{"compound": "Na2Au3In", "space_group": "R-3m, #166", "method": "r²SCAN", "bulk modulus B [GPa]": 67, "rigidity modulus [GPa]": 23, "Young's modulus E [GPa]": 62}
{"compound": "YSiTe3", "space_group": "R-3", "method": "r2SCAN+rVV10", "net magnetic moment μ [μB per atom]": 0.00}
{"compound": "Li5PSe", "space_group": "R3m, #160", "method": "r²SCAN", "density ρ [g/cm³]": 2.22, "ΔE vs. competing phases [meV/atom]": 36, "cohesive energy [eV atom⁻¹]": 3.01}
{"compound": "LuSc2Pt4In", "space_group": "P4/mmm, #123", "method": "r²SCAN", "net magnetic moment μ [μB per atom]": 0.00}
{"compound": "Sr2ZnTeO6", "space_group": "Fm-3m, #225", "method": "r²SCAN", "bulk modulus K [GPa]": 144}
{"compound": "KSrBi", "space_group": "P4/nmm, #129", "method": "r²SCAN", "density ρ [g/cm³]": 4.03, "cohesive energy [eV atom⁻¹]": 2.49}
{"compound": "Au4P2S6", "space_group": "P-1, #2", "method": "optB86b-vdW", "theoretical VBM–CBM gap [eV]": 0.80}
{"compound": "Mn2Rh2B", "space_group": "P4/mmm", "method": "r²SCAN", "density ρ [g/cm³]": 8.18, "ΔE vs. competing phases [meV/atom]": 412, "cohesive energy [eV atom⁻¹]": 4.76, "DOS at the Fermi level [per eV per atom]": 0.53}
{"compound": "Cs5Rb3Eu4Cl16", "space_group": "Pmc2_1, #26", "method": "r2SCAN+rVV10", "ΔEf [eV atom⁻¹]": -2.50}
{"compound": "PdPt2S6", "space_group": "P-31m", "method": "HSE06", "theoretical VBM–CBM gap [eV]": 0.64}
{"compound": "GdBiV2O8", "space_group": "I-4", "method": "r²SCAN", "V/N [A^3/atom]": 12.4}
{"compound": "LiFe3As2", "space_group": "P4mm, #99", "method": "r²SCAN", "net magnetic moment μ [μB per atom]": 0.22}
{"compound": "K4TiSiP4", "space_group": "I222", "method": "r²SCAN", "theoretical Eg^dir [eV]": 1.03}
{"compound": "ThRh2P2", "space_group": "P4/nmm", "method": "r²SCAN", "theoretical VBM–CBM gap [eV]": 0.00}
{"compound": "defect chalcopyrite zinc selenogallate", "space_group": "I-4, #82", "method": "r²SCAN", "ε_elec from r2SCAN": 6.71}
{"compound": "BaMgN2H2", "space_group": "I4/mcm, #140", "method": "HSE06", "theoretical Eg^dir [eV]": 3.10, "density ρ [g/cm³]": 4.46, "ΔE vs. competing phases [meV/atom]": 63}